| Formula | Symmetry | Case | Functional | Result |
|---|---|---|---|---|
| LiScSiO4 | Pnma | (100) surface, ending in Sc over 2 O | r2SCAN | filled surface states above valence top 0.84 eV; empty surface states below conduction bottom 1.61 eV; tensile surface stress averaged over directions -0.4 N/m |
| MgGaF5 | C2221 | (001) surface, ending in half a plane of F over F | r2SCAN | filled surface states above valence top 1.53 eV; tensile surface stress averaged over directions -0.8 N/m |
| Na3OCl | Pm-3m, No. 221 | (1 0 0) surface plane, terminated by half a plane of NaCl over Na2O | r2SCAN | filled surface states above valence top 0.21 eV; empty surface states below conduction bottom 0.43 eV; tensile surface stress averaged over directions 0.3 N/m |
| meyerhofferite (CaB3O3(OH)5·H2O) | - | (2 1 2) surface plane, terminated by H over OH (out of BO3H3), CaOH2 (out of CaBO3H2), half a plane of O, H, half a plane of O, BO2 (out of CaBO3H2), BO, BO3H3, 2 H, BO2H2 (out of BO3H3), BO, CaBO3H2, 2 O and H | r2SCAN+rVV10 | filled surface states above valence top 0.24 eV; tensile surface stress averaged over directions 0.2 N/m |
| lammerite (Cu3(AsO4)2) | P21/c | (100) surface, ending in Cu over half a plane of O and O | r2SCAN | filled surface states above valence top 0.21 eV; tensile surface stress averaged over directions -2.0 N/m |
| Zn2Ge3O8 | C2/m | (110) surface, ending in O over O and Zn | r2SCAN | filled surface states above valence top 0.19 eV; tensile surface stress averaged over directions 1.7 N/m |
| FeB2O4 | P-1, No. 2 | (0 0 1) surface plane, terminated by O over B | r2SCAN+U | filled surface states above valence top 0.19 eV; empty surface states below conduction bottom 0.27 eV; tensile surface stress averaged over directions 0.0 N/m |
| ZnSO4·H2O | C2/c | (11-1) surface, ending in O over SOH | r2SCAN | filled surface states above valence top 0.73 eV; empty surface states below conduction bottom 0.13 eV; tensile surface stress averaged over directions 0.5 N/m |
| La2O2Te | I4/mmm | (101) surface, ending in half a plane of Te over O | r2SCAN | filled surface states above valence top 0.34 eV; tensile surface stress averaged over directions 0.3 N/m |
| CsB3O5 | P212121 | (001) surface, ending in half a plane of O over B, half a plane of O, O, Cs, B, B, O, O, O, O, B, B, Cs, O, 2 O, B, B, 2 O and O | r2SCAN | filled surface states above valence top 1.82 eV; tensile surface stress averaged over directions -0.2 N/m |
| SiO2 | Cc, No. 9 | (0 1 0) surface plane, terminated by O over Si | r2SCAN | filled surface states above valence top 2.86 eV; empty surface states below conduction bottom 1.08 eV; tensile surface stress averaged over directions 0.8 N/m |
| NiP2O6 | C2/c, No. 15 | (0 0 1) surface plane, terminated by half a plane of O over half a plane of Ni, P, O, half a plane of O and O | r2SCAN+U | filled surface states above valence top 0.62 eV; empty surface states below conduction bottom 1.86 eV; tensile surface stress averaged over directions 0.0 N/m |